Calculated properties

When a surface Co atom (bonded to 7 Si, and to S of the adsorbate; 0.5 Å below the adsorbate-free surface's top heavy atom) beside intact adsorbed thiophene on CoSi2(111) (bare, Si-Co-Si termination) (coverage 0.91 per nm²) is calculated with r²SCAN ΔSCF on r²SCAN+rVV10 geometries (remark: its lab check passed, but had no case like this; its calibration, in a metal, may not carry over), the Co 2p3/2 binding energy (referenced to the Fermi level, calibrated to one measured line) is 778.48 eV.
We ran PBEsol ΔSCF on r²SCAN+rVV10 geometries on a surface Co atom (bonded to 9 Co, and to Cl and Mo of the adsorbate; 0.1 Å above the adsorbate-free surface's top heavy atom) beside reacted MoO2Cl2 (split into ClMoO2 (on Co) and Cl (on Co)) on clean Co(0001) (coverage 1.19 per nm²) (remark: its lab check passed, but had no case like this; its calibration, in a metal, may not carry over; other products may be lower; about the mean of a spin-split line) and found that its Co 2p3/2 binding energy (referenced to the Fermi level, calibrated to one measured line) is 778.17 eV.